DFT results

Calculations on a single Ir adatom on freestanding graphene with a divacancy passivated by 4 H atoms, one per edge atom with HSE06+rVV10 on r2SCAN+rVV10 geometries (remark: not checked against measurements; a trap on the path costs more to leave; leaving the opening costs more) yield an activation energy for penetration of the sheet from the site where it lands of 1.18 eV.
Calculations on single Na adatom on a free-standing pristine 1H-MoTe2 monolayer with RPBE on r2SCAN+rVV10 geometries (remark: not checked against measurements) yield an activation energy for penetration of the sheet from the site where it lands of 3.51 eV.
With rev-vdW-DF2 on r2SCAN+rVV10 geometries, we obtain for one yttrium atom on an unsupported 1T-phase HfSe2 monolayer with one selenium vacancy on the upper side (remark: not checked against measurements; may not be converged; assumes that the spin changes freely) a top-to-bottom penetration barrier (E_b) from the as-landed adsorbed state of 1.95 eV and a penetration barrier from below, relative to the landing site of 1.54 eV.
Calculations on one Cs atom on free-standing monolayer 1H-WS2 with one S vacancy in the upper face with RPBE on r2SCAN+rVV10 geometries (remark: not checked against measurements) yield a top-to-bottom penetration barrier (E_b) from the as-landed adsorbed state of 13.69 eV and a penetration barrier from below, relative to the landing site of 13.39 eV.
With RPBE on r2SCAN+rVV10 geometries, we obtain for one Ni atom on free-standing monolayer h-BN with a single B vacancy (remark: not checked against measurements; leaving the opening costs more) an activation energy for penetration of the sheet from the site where it lands of 0.88 eV.
Calculations on one Pd atom on an unsupported 1H-MoS2 monolayer in which a single Mo is replaced with Nb with rev-vdW-DF2 on r2SCAN+rVV10 geometries (remark: not checked against measurements) yield an activation energy for penetration of the sheet from the site where it lands of 5.06 eV.
With r2SCAN+rVV10 on rev-vdW-DF2 geometries, we obtain for one Nb atom on free-standing monolayer 1H-NbS2 with one S vacancy in the upper face (remark: not checked against measurements; a trap on the path costs more to leave; noisy, as this method makes the sheet falsely magnetic) a top-to-bottom penetration barrier (E_b) from the as-landed adsorbed state of 1.54 eV and a penetration barrier from below, relative to the landing site of 1.86 eV.
Calculations on single Mo adatom on a free-standing pristine 1H-MoSe2 monolayer with r2SCAN+rVV10 (remark: not checked against measurements; a trap on the path costs more to leave; assumes that the spin changes freely) yield an activation energy for penetration of the sheet from the site where it lands of 0.80 eV.
Calculations on one Ti atom on free-standing pristine monolayer GaS with r2SCAN+rVV10 (remark: not checked against measurements; a trap on the path costs more to leave; the highest hop lies on one face, not in the crossing) yield an activation energy for penetration of the sheet from the site where it lands of 0.04 eV.
With RPBE on r2SCAN+rVV10 geometries, we obtain for one Mn atom on defect-free freestanding single-layer 1T-ZrS2 (remark: not checked against measurements) an activation energy for penetration of the sheet from the site where it lands of 2.52 eV.
With r2SCAN+rVV10, we obtain for one W atom on a free-standing 1H-MoTe2 monolayer with a top-bottom Te vacancy pair at the closest possible separation (remark: not checked against measurements; the top is a crossing of two electronic states; leaving the opening costs more) an activation energy for penetration of the sheet from the site where it lands of 0.95 eV.
With HSE06+rVV10 on r2SCAN+rVV10 geometries, we obtain for single Co atom on defective monolayer h-BN (free-standing, single N vacancy) (remark: not checked against measurements; leaving the opening costs more) a top-to-bottom penetration barrier (E_b) from the as-landed adsorbed state of 3.35 eV and a penetration barrier from below, relative to the landing site of 3.36 eV.
With rev-vdW-DF2 on r2SCAN+rVV10 geometries, we obtain for Bi adatom on pristine freestanding monolayer h-BN (remark: not checked against measurements; assumes that the spin changes freely) an activation energy for penetration of the sheet from the site where it lands of 10.33 eV.
Calculations on one chlorine atom on suspended defect-free monolayer 1H-WS2 with rev-vdW-DF2 on r2SCAN+rVV10 geometries (remark: r2SCAN+rVV10 missed the one such barrier measured; the atom probably desorbs more easily than it passes; partly strain, at r2SCAN+rVV10's lattice constant) yield a barrier to cross the sheet from the site where it first adsorbs of 8.18 eV.
With HSE06+rVV10 on r2SCAN+rVV10 geometries, we obtain for one Cr atom adsorbed on 6% biaxially tensile-strained free-standing monolayer h-BN with a single B vacancy (remark: not checked against measurements; leaving the opening costs more) an activation energy for penetration of the sheet from the site where it lands of 0.34 eV.
With HSE06+rVV10 on r2SCAN+rVV10 geometries, we obtain for one Ti atom on free-standing monolayer 1H-MoS2 with a vacancy of one Mo and all its six S neighbours (remark: not checked against measurements; the top is a crossing of two electronic states; the empty opening is metastable; assumes that the spin changes freely; leaving the opening costs more; this method shows no barrier at that structure) an activation energy for penetration of the sheet from the site where it lands of -0.23 eV.